DFT results

- o-Hf0.5Zr0.5O2(100) on a-SiO2, O vacancy (charge 0; 3.0 Å into the orthorhombic Hf0.5Zr0.5O2 from the interface; nearest its centre are Hf at 2.1 Å, Zr at 2.1 Å and Zr at 2.3 Å) in a stack: PBEsol on HSE06 geometries (remark: atoms' shifts narrowly missed their lab check; one small model of the interface; the alloy is an ordered stand-in) defect-induced O 1s core-level binding-energy shift without final-state effects, for an individual atom 2.6 Å from the defect centre 0.09 eV, defect-induced O 1s core-level binding-energy shift without final-state effects, for an individual atom 2.7 Å from the defect centre 0.06 eV, change in O 1s binding energy on introducing the defect (initial-state model, 3-atom average at 2.8 Å from the defect centre) 0.08 eV, defect-induced O 1s core-level binding-energy shift without final-state effects, for an individual atom 2.9 Å from the defect centre 0.01 eV, change in O 1s binding energy on introducing the defect (initial-state model, 2-atom average at 3.3 Å from the defect centre) 0.00 eV, defect-induced O 1s core-level binding-energy shift without final-state effects, for an individual atom 3.4 Å from the defect centre 0.01 eV